crystal	space group	case	theory	remark	result
OsAl	No. 221	0.2 at.% Al-rich	r²SCAN + transition-state theory with r²SCAN vibrations	this method missed its lab check on diffusion in compounds; uses lower magnetic states in which it wasn't relaxed; a lower path may exist	Arrhenius activation energy at 300 °C of the net-transport (not tracer) diffusivity of Os 3.76 eV; log10 of the net-transport (not tracer) diffusivity of Os in cm²/s at 100 °C -54.0; log10 of the net-transport (not tracer) diffusivity of Os in cm²/s at 300 °C -36.3; log10 of the net-transport (not tracer) diffusivity of Os in cm²/s at 400 °C -31.4; prefactor of the net-transport (not tracer) diffusivity of Os 0.0006 cm²/s; activation volume of the net-transport (not tracer) diffusivity of Os 1.01 atomic volumes
Os2Al3	I4/mmm	0.2 at.% excess Al	r²SCAN + transition-state theory with r²SCAN vibrations	this method missed its lab check on diffusion in compounds; a lower path may exist; uses lower magnetic states in which it wasn't relaxed	Arrhenius activation energy at 300 °C of the net-transport (not tracer) diffusivity of Os (along c) 3.71 eV; log10 of the net-transport (not tracer) diffusivity of Os in cm²/s at 100 °C (along c) -54.5; log10 of the net-transport (not tracer) diffusivity of Os in cm²/s at 300 °C (along c) -36.9; log10 of the net-transport (not tracer) diffusivity of Os in cm²/s at 400 °C (along c) -32.1; prefactor of the net-transport (not tracer) diffusivity of Os (along c) 5e-05 cm²/s; activation volume of the net-transport (not tracer) diffusivity of Os (along c) 0.77 atomic volumes